crystal, space group, system, theory, NQCC of ¹¹⁵In [MHz], atomic spin population (Voronoi partitioning) [electrons]
bixbyite In2O3, Ia-3, "Bi on In's site, charge +1, spin 1/2, on the In site with 6 O at a mean 2.19 Å, about C2 symmetry, nucleus: In with 6 O at 2.11 to 2.26 Å, 3.44 Å from the atom with the most spin, mean of 2 alike", DD-PBE0 on HSE06 geometries, 154, -0.001